Simulation summary

[Pd(C3H4N2)(H2O)3]²⁺ + C3H4N2 ⇌ [Pd(C3H4N2)2(H2O)2]²⁺ + H2O in water, ligand, in any protonation state: imidazole
functional: r2SCAN-D4/SMD//B3LYP-D4 with no outer waters
remark: the same calculation in ωB97M-V/SMD missed its lab check; the method's mean absolute error on like measurements is 10.1 log units
lg K for complex formation at 25 °C: 13.4

GeO2 on Ge(001), Ge atom (bonded to 3 Ge at 2.47 to 2.49 Å; 0.0 Å from the defect's centre; 1.3 Å into the Ge from the interface) at a Ge dangling bond (backed by three Ge) (charge -1; 1.3 Å into the Ge from the interface) in a stack
functional: HSE06 ΔSCF
remark: atoms' shifts narrowly missed their lab check; one small model of the interface
Ge 2p XPS chemical shift from the mean binding energy inside the defect-free germanium: -1.05 eV

bare Ir(111) surface, Co atom (bonded to 4 C, and to 2 Ir of the surface) of intact adsorbed dicobalt hexacarbonyl tert-butylacetylene, 0.63 nm⁻² coverage
functional: PBEsol ΔSCF on r2SCAN+rVV10 geometries
remark: its lab check passed, but had no case like this; partly dissociated, with a bond stretched by over 18%; its calibration, in a metal, may not carry over; at best metastable, as a reacted form is lower; less sure for a transition metal in a compound
Co 2p3/2 BE (vs. E_F, one-point calibration to experiment): 778.90 eV

MoCl4* → MoCl3* + Cl* on Mo(321) already carrying 5.4 × 10¹⁴ Al adatoms/cm², slab area 1.11 × 10⁻¹⁴ cm² per cell
functional: harmonic transition-state theory on optB88-vdW//rev-vdW-DF2
remark: the same calculation in rev-vdW-DF2 missed its lab check on clean surfaces' barriers; it may split as it lands; may be too fast, as any rise to the separated fragments isn't counted
log10 of the forward rate constant in s⁻¹ at 200 °C: 12.2
log10 of the forward rate constant in s⁻¹ at 300 °C: 12.4
log10 of the forward rate constant in s⁻¹ at 400 °C: 12.5

bare Al(111), band of the Al-C stretch of CH3 bonded to Al (one mode per cell) at the reacting site after the step SiMe3* → SiMe2* + Me* (earlier: SiMe3(NMe2) dissociates at its bond to NMe2), 1.1 nm² cell
functional: r2SCAN+rVV10
remark: such values missed their lab check in r2SCAN+rVV10; the product may have lower forms
harmonic vibrational wavenumber ν̃: 600 cm^-1
harmonic wavenumber ν̃ of the deuterated analogue (D instead of H): 559 cm^-1

α-cristobalite SiO2(101) with 4.9 NH2 per nm², etch step (*O)2Si(OH)2 + H2O(g) + H2O(g) → (*O)Si(OH)3 + *OH + H2O(g) (H2O breaking the Si-O back bond, with a second H2O as the proton's relay; once the site has reacted with 1 H2O), simulation box with 1.63 nm² in-plane area
functional: HSE06-D3(BJ)//r2SCAN+rVV10 with a ωB97M-V cluster correction
remark: not checked against measurements; a better way to the gas may need less; the surface is metastable, as it has a lower form
desorption energy of the gas-phase product: 0.70 eV

TiB2 [P6/mmm, #191], Ge interstitial migration
functional: r²SCAN
Bader charge on Ge at the saddle point: -0.14 e
transition-state germanium magnetic moment: 0 μB
relaxation volume at the saddle point: 22.6 Å3
shortest Ge-B interatomic distance at the saddle point: 1.96 angstrom
shortest Ge-Ti interatomic distance at the saddle point: 2.08 angstrom

initially bare InP(110), after adsorbing 10.9 Br per nm², 1.47 nm² cell
functional: r2SCAN+rVV10
remark: a rebuilt layer, which a real surface needn't reach; from a provisional projection
pre-modification mean ICOHP of the back bonds to P that survive, at surface In that becomes bonded to 1 added Br: -4.33 eV
mean ICOHP per intact In–P back bond in the modified surface, surface In carrying 1 added Br: -4.20 eV

amorphous 1:3:6 indium-gallium-zinc oxide, Zn atom (bonded to 4 O at 1.95 to 2.01 Å), quenched structure 6, no defects
functional: r2SCAN with semicore states
remark: such values missed their lab check; a learned potential made the glass
⁶⁷Zn quadrupole coupling constant (C_Q): -10.1 MHz

a shorted capacitor of tetragonal (P4mm) BaTiO3 (001) between Fe(001) electrodes, 16 cation planes thick, ending in TiO2 below and BaO above, bcc Fe strained to fit the film, abrupt single-domain model, polarized away from the top interface, reached by spontaneous reversal from the opposite polarity, at the interface that the polarization points toward
functional: r2SCAN+rVV10
remark: not checked against measurements
areal number density of film O to electrode Fe contacts: 12.7 per nm²
closest O(film)···Fe(electrode) contact: 1.93 angstrom
average O(film)–Fe(electrode) contact distance: 1.93 angstrom
areal number density of film Ti to electrode Fe contacts: 31.8 per nm²
closest Ti(film)···Fe(electrode) contact: 2.73 angstrom
average Ti(film)–Fe(electrode) contact distance: 2.85 angstrom

one Cl atom on free-standing single-layer 1H-WS2 with an opposite-face S divacancy of minimal separation
functional: transition-state theory on rev-vdW-DF2 on r2SCAN+rVV10 geometries
remark: not checked against measurements; bonds of the sheet break open; the atom probably desorbs more easily than it passes; rough, by a factor of ten or more; no tunnelling
log10 of the hopping rate in 1/s over the barrier through the sheet, from the landing position at 25 °C: -54.0
log10 of the hopping rate in 1/s over the barrier through the sheet, from the landing position at 400 °C: -16.9

a free-standing (001) film of 7 cation layers cut from polar orthorhombic (Pca21) Hf0.5Zr0.5O2, polar axis c, Hf and Zr in alternate planes, bare, faces named by its polarization as cut
functional: r2SCAN+rVV10
remark: not checked against measurements; the film left that phase as it relaxed, and what it became depends on the search
half the slab's total excess 2D stress along the 5.04 Å lattice vector (tensile positive): 0.50 N/m
half the slab's total excess 2D stress perpendicular to the 5.04 Å lattice vector (tensile positive): 4.58 N/m
absolute excess shear stress per surface along the 5.04 Å lattice vector: 0.21 N/m

AlSb (F-43m) with Cd on 1.56% of the Al sites (2.7×10²⁰ cm⁻³), periodic array of neutral dopants, at the undoped r2SCAN+rVV10 lattice, no spin-orbit coupling
functional: r²SCAN
remark: not checked against measurements
no. of itinerant holes per dopant atom: 1

amorphous In-Ga-Zn oxide (In:Ga:Zn = 3:1:1), Ga atom (bonded to 4 O at 1.81 to 1.91 Å), defect-free, quenched sample 5
functional: LAK on r2SCAN geometries
remark: such values missed their lab check; a learned potential made the glass
⁷¹Ga quadrupole coupling constant (C_Q): 19.0 MHz

single Zr adatom at a close-packed step on vicinal Au(100)
functional: r2SCAN+rVV10
remark: this method missed its lab check on barriers; the search for paths was incomplete; a lower route may have been missed; the adatom is metastable, as it's lower once it enters or rearranges the surface; a saddle lies slightly off the traced path
hopping activation energy along the base of the step: 0.290 eV

amorphous In-Ga-O with In:Ga = 1:2, In atom (bonded to 6 O; 3.18 Å from the defect) at an O vacancy holding one H (charge -1; as H on metal; the missing O was bonded to 2 Ga; nearest metals Ga at 1.4 Å, Ga at 1.7 Å, Ga at 2.6 Å, In at 2.9 Å and In at 3.5 Å)
functional: LAK on r2SCAN geometries
remark: such values missed their lab check, which had only other elements; a learned potential made the glass; metals trap two of the electrons, and in HSE06 such forms are almost never as stable as charge +1
nuclear quadrupole interaction constant C_Q(¹¹⁵In): 115 MHz

I2_ad → 2 I_ad on W(110)
functional: rev-vdW-DF2
remark: this method missed its lab check; no saddle, as the path falls straight to the products; a reactant or product has no intact minimum
barrier along the proposed path, relative to the gas-phase reactant: -2.32 eV

interstitial Cl in amorphous In-Ga oxide (In:Ga = 2:1), Fermi level at the conduction band minimum, against ½Cl2
functional: HSE
remark: a learned potential made the glass; not checked against measurements
std. dev. of formation energy over sites, q = -1: 0.33 eV

aqueous cleavage of the Hf-O bond of Hf(OH)3-OAl(OH)2(H2O) (a cluster model of doped or mixed HfO2) by water, hydrolytic cleavage in neat water with 3 additional explicit waters
functional: ωB97M-V/C-PCM//B3LYP-D4
remark: this method missed its lab check; the metal has fewer neighbors than in many solids, so may react far more easily than its film; the metal may hold too few waters; ωB97M-V's barriers on metals are below measured ones; forms with a further bridge, which can be much lower, were left out
Δ‡G at 25 °C (greatest increase from the reactants or any preceding local minimum): 66.0 kJ mol⁻¹
log10 of the Eyring rate constant per bond (s⁻¹) in pure water at 25 °C: 1.2

WC [P-6m2, #187], Be_i defect
functional: RPBE on r2SCAN geometries
remark: not checked against measurements
E_sol(Be) vs. bulk Be: 0.76 eV

vitreous Y2O3, reaction Y-O + NH3 → Y-NH2 + H-O of one molecule with one Y-O bond, a 2.33-Å bond chosen so that the product is low in energy, with 7 O on the attacked Y and 4 Y on the leaving O at 103°, 132° and 139° to the bond
functional: r2SCAN on r2SCAN+rVV10 geometries
remark: barely checked against measurements; a learned potential made the glass; other bonds change too; probably about 0.2 eV too low, to judge by coupled cluster on molecules; the search is unsure in glasses with a metal
activation energy relative to the molecule's lowest-energy state next to the bond: 0.29 eV

amorphous In-Zn-O with In:Zn = 5:1, O atom (bonded to 2 In and 2 Zn; to 1 In and 2 Zn without the defect; 3.96 Å from the defect) at an O vacancy holding one H (charge +1; as H on metal; the missing O was bonded to 4 In; nearest metals In at 2.0 Å, In at 2.3 Å, In at 2.5 Å, In at 2.9 Å and Zn at 3.4 Å)
functional: HSE06 on r2SCAN geometries
remark: such values missed their lab check; a learned potential made the glass
nuclear quadrupole coupling constant C_Q of ¹⁷O: -1.59 MHz

amorphous In-Zn-O with In:Zn = 2:1, In atom (bonded to 5 O; 3.34 Å from the defect) at an O vacancy holding one H (charge +1; as H on metal; the missing O was bonded to 3 In; nearest metals In at 1.7 Å, In at 2.0 Å, In at 3.3 Å, Zn at 3.5 Å and In at 3.6 Å)
functional: r²SCAN
remark: not checked against measurements; a learned potential made the glass; includes a lasting rearrangement of the glass; without the cell's charged background, about 0.2 eV higher per unit of positive charge; with the core hole its sign may differ
In 1s binding energy shift in the initial-state approximation, relative to the In mean in the pristine film: -0.06 eV
initial-state contribution to the In 1s binding energy shift, referenced to the same atom with no defect present: 0.08 eV

solid Al3(C6H18PSi2)3H6 (C6H18PSi2 has SMILES C[Si](C)(C)[P-][Si](C)(C)C), molecular crystal, space group P63
functional: r2SCAN-D4//rev-vdW-DF2
remark: the same calculation in rev-vdW-DF2 missed its lab check on differences between like compounds; melting and decomposition are ignored; this method overstates metal-organics' vapor pressures, on average over tenfold
log10 of the 25 °C saturation vapor pressure in Pa: -5.6
log10 of the 200 °C saturation vapor pressure in Pa: 3.4
log10 of the 250 °C saturation vapor pressure in Pa: 4.9
log10 of the 300 °C saturation vapor pressure in Pa: 6.0
sublimation temperature T_sub at a vapour pressure of 1 mmHg: 436 K